* cubic BYNO (Ba$_2$YNbO$_6$) (space group Fm$\bar{3}$m, No. 225), (110) surface plane, film thickness 8.9 Å: GGA-PBEsol ionization potential 5.35 eV
* LuCuS2 (space group P3m1), (11-20) surface, 7.6 Å film: GGA-PBEsol surface energy 0.78 J/m2
* rhombohedral InGaAsSb (11$\bar{2}$0) surface (space group R3m, No. 160), film thickness 6.6 Å: GGA-PBEsol ionization potential 4.75 eV
* InSb, (110) film, about 9 Å thick, with As for the outermost Sb: r²SCAN computed smallest direct gap 0.900 eV